DFT results

gaseous Ni(Me-amd)Cl, Me-amd: N,N'-dimethylacetamidinate
functional: PW6B95-D3(BJ)//ωB97X-D3(BJ)
remark: the singlet is spin-contaminated, so the true gap may be twice this
singlet–triplet gap (E$_S$ − E$_T$): 32.0 kJ mol⁻¹

amorphous ZrF$_4$, reaction Zr(C2H5)4* → Zr vacancy + Zr(C2H5)4(g) at a top Zr atom (originally bonded to 6 F), cell area 1.39 nm²
functional: rev-vdW-DF2//r²SCAN+rVV10
remark: not checked against measurements; one site of one small amorphous model
E$_{des}$(etch product): 1.95 eV

one extra H2O molecule (intact or dissociated into two OH groups) in amorphous In-Ga-Zn-O (In:Ga:Zn = 1:4:1), at a site beside a void where it rests at charge 0 as two hydroxyls, with O bonded to Zn at 2.01 Å, Zn at 2.08 Å, In at 2.17 Å, and O bonded to Ga at 1.98 Å, Ga at 1.98 Å
functional: HSE06
remark: a learned potential made the glass; not checked against measurements, and a related check on crystals missed; one site in one model
energy difference ΔE (two hydroxyls minus intact molecule): -0.12 eV

m-hafnia, V$_\text{O}$–V$_\text{O}$, first O site 3-coordinate by Hf, mean 2.08 Å, second O site 3-coordinate by Hf, mean 2.08 Å, spin-only moments 1 μB (charge +3) and 0 μB (charge +2)
functional: HISS
remark: the pair isn't bound at some charges; the host also self-traps holes; such barriers missed their lab check, and real ones can be far lower
Marcus activation energy for hole capture by the defect in charge state +2: 2.00 eV

cubic Mo$_3$Al in #223, Pt$_\text{Mo}$ center, chemical potentials bounded by the elemental phases or spontaneous vacancy formation, competing compounds not considered
functional: optB86b-vdW on r²SCAN geometries
remark: not checked against measurements
solution energy of Pt under Mo-rich conditions, relative to bulk Pt: 0.32 eV
solution energy of Pt under Al-rich conditions, relative to bulk Pt: 0.02 eV

gas-phase dissociative ionization e⁻ + Y(NH2)(OiPr)2 → Y(OiPr)2 + NH2⁺ + 2 e⁻
functional: ωB97M-V//ωB97X-D3(BJ)
remark: not checked against measurements
thermodynamic threshold energy at 0 K: 15.21 eV

wurtzite MgO:Zn with 4 Zn on the Mg sublattice, 16 formula units per cell, single quasirandom configuration, fully relaxed at zero pressure
functional: HSE06 on r²SCAN+rVV10 geometries
remark: not checked against measurements; the wurtzite cell's phonons weren't tested
relative energy with respect to the NaCl-type structure: 47.7 meV per formula unit

CH$_3$CH$_2$OH on Cl/Mo(110) at an Cl precoverage of 8.0 atoms/nm², A = 1.12 nm²
functional: RPBE//rev-vdW-DF2
remark: the same calculation in rev-vdW-DF2 missed its lab check on clean surfaces
adsorption energy E$_{ads}$ (negative = bound): 0.40 eV
ΔΔE_ads vs. clean surface (positive = weaker binding): 0.54 eV